First-principles data

Ba$_{3}$ZnO$_{4}$ [Pmm2] by r²SCAN → bulk modulus B$_{0}$ 78 GPa
BiSc$_{5}$Te$_{4}$ [Immm] by r²SCAN+rVV10 → theoretical density 6.16 g/cm^3, signed distance to the hull of all other phases (positive above) 61 meV/atom, cohesive energy (E$_{coh}$) 4.57 eV per atom, DOS at the Fermi level 0.66 per eV per atom